Calculated properties

crystal	symmetry	system	functional	result
(100) Hf2Ti4In3 surface	C2/m, no. 12	20.7 Å film	PBEsol	electronic DOS in a window of about ±0.2 eV centered on the Fermi energy 1.002 states/eV per atom
ZrW2CrMo2N6	P312, no. 149	-	PBEsol	volume 9.9 Å³ per atom